Computed values

- triclinic TaSBr₃ [P-1, #2]: hybrid DFT (HSE06) calculated band gap 2.5 eV
- monoclinic LaBe₂H₇ (lanthanum beryllium hydride) [P2₁/m, #11]: DFT (r2SCAN) volume 9 Å³ per atom
- monoclinic AuSnF₈ (gold tin fluoride) [Cm, #8]: DFT (PBE) formation energy -1.6 eV per atom
- TlMoO3 [P4mm]: DFT (r2SCAN) largest atomic moment 0.35 μB, magnetisation 0.00 T, lead of parallel spins over the best other order -79 meV per magnetic atom
- orthorhombic Fe₆Na₅Ge₂As₄ [Cmm2, #35]: DFT (r2SCAN) formation energy -0.2 eV per atom
- tetragonal CaIn₂Te₄ (calcium indium telluride) [I-42m, #121]: DFT (r2SCAN) density 4.63 g/cm³, energy above competing phases 96 meV/atom, cohesive energy 3.06 eV/atom
- rhombohedral Si₂NH₃O₄ [R3, #146]: hybrid DFT (HSE06) magnetic moment 0.0 μB per atom
- orthorhombic intermetallic SrPd₂AuGa₂ [Imma, #74]: DFT (r2SCAN) volume 19 Å³ per atom
- tetragonal CoRuO₄ (cobalt ruthenium oxide) [I4₁md, #109]: r2SCAN+U density 6.47 g/cm³, states at Fermi level 0.359 per eV per atom
- tetragonal BeV₂O₆ (beryllium vanadium oxide) [I4₁22, #98], no spin: r2SCAN+U volume 30 Å³ per atom
- orthorhombic KCaSb (potassium calcium antimonide) [Pnma, #62]: DD-r2SCANH with spin-orbit coupling excess of the least direct gap over the band gap by DD-r2SCANH 0.01 eV
- trigonal NiPd₂F₆ (nickel palladium fluoride) [P312, #149]: r2SCAN+U calculated band gap 1.8 eV